Computed values

Formula	System	Method	Remark	Thermodynamic threshold energy at 0 K [eV]
the gas-phase dissociative electron attachment e⁻ + CrO2(OH)(OtBu) → CrO(OH)(OtBu)⁻ + O	-	r2SCAN-D4//ωB97X-D3(BJ)	not checked against measurements; the double hybrid and the other functionals disagree	3.86
gas-phase dissociative ionization e⁻ + Ge(allyl)Me3 → Ge(allyl)Me2⁺ + CH3 + 2 e⁻	-	CCSD(T)//ωB97X-D3(BJ)	not checked against measurements	9.53
gas-phase dissociative ionization e⁻ + Pt(CO)2(NCMe) → Pt(CO)2⁺ + MeCN + 2 e⁻	NCMe: acetonitrile	PBE0-D3(BJ)//ωB97X-D3(BJ)	not checked against measurements	9.55
gas-phase dissociative electron attachment e⁻ + MnCp(CO)(SMe2) → Mn(CO)(SMe2) + Cp⁻	-	r2SCAN-D4//ωB97X-D3(BJ)	not checked against measurements	2.00